self-diffusion along the symmetric tilt grain boundary of hcp Ru (boundary plane (20-21), tilt axis [1-210])
functional: PBEsol
remark: the same calculation in r2SCAN missed its lab check
formation energy of the Ru vacancy: 2.01 eV
formation energy of the Ru self-interstitial: 5.04 eV